First-principles data

crystal & functional & new Sc–C bond length in the first product [Å] & Mayer's bond order for the new scandium-carbon bond in the first-listed product & Hirshfeld atomic charge of scandium in product 1 [e] & In-Br distance (new bond, second product) [Å] & In–Br Mayer bond order in the second product (new bond) & Hirshfeld charge of the indium atom in the second product [e] \\
\hline
the gas-phase ligand exchange ScBr3 + In(CH3)3 → Sc(CH3)Br2 + In(CH3)2Br & ωB97X-D3(BJ) & 2.13 & 1.09 & 0.67 & 2.49 & 0.93 & 0.59 \\